Simulation summary

lithium diffusion along the CSL heterointerface of Rh(111) and Al-terminated α-phase Al2O3(0001), domain-matched at 3:1 surface unit cells, 30° twist, Al2O3 carrying strains of -2.2% and -2.2% by RPBE (remark: the same calculation in r2SCAN missed its lab check; an idealized interface; the cell's two interfaces act on each other across the thin layer) → E_m(Li_Rh–V_Rh) along [-101] 1.50 eV, E_m(Li_Rh–V_Rh) along [1-21] 1.50 eV, Li interstitial/interstitialcy migration energy, [-101] direction 1.08 eV, Li interstitial/interstitialcy migration energy, [1-21] direction 1.08 eV